Calculated properties

compound	symmetry	system	functional	volumetric strain [%]
WAsBr	P-6m2	at a pressure of 4 GPa	rev-vdW-DF2	-5.775
lonsdaleite (C)	-	at a pressure of 6 GPa	PBEsol	-1.290
AlIn2P2As	P3m1	at a pressure of 6 GPa	r2SCAN	-7.014
NbScO4	P-4m2	at a pressure of 6 GPa	PBEsol	-2.994
WHfS5	I4mm	at a pressure of 1 GPa	PBE	-1.989
TaPbTe3	P6_3/mmc	at a pressure of 1 GPa	PBEsol	-1.882
ilmenite-type SnMnO3	R-3	at 2.5 GPa	PBEsol	-1.582
Al2Mo	I4_1/amd	at a pressure of 4 GPa	PBE	-2.589
In6P3As2Sb	P-4m2	at 8 GPa	PBEsol	-10.08
CuCeSrO4	I4mm	at a pressure of 10 GPa	PBE	-7.064
SnSi4C3Ge2	R3m	at a pressure of 8 GPa	LDA	-5.528
TaSbO5	I4mm	at 6 GPa	PBE	-4.841
ordered Ta0.5Nb0.5C	P4/mmm	at a pressure of 5 GPa	r2SCAN	-1.480
beta-Si3N4	P63/m	at 2.5 GPa	PBEsol	-1.006
ordered Mg0.2Zn0.8O	I-4m2	at a pressure of 2.5 GPa	r2SCAN	-1.643
Zn4PbSe5	I4/mmm	at a pressure of 3 GPa	PBE	-4.553